## Bi1 Nb1 O6 Pb2 (R3)
HSE06, of the electrons alone, at long wavelengths results
birefringence Δn: 0.148
refraction index: 2.280

## Ca2 Mg5 Na1 Pd2 (P4/mbm)
DFT (r2SCAN) results
net magnetic moment μ: 0.0 μB/atom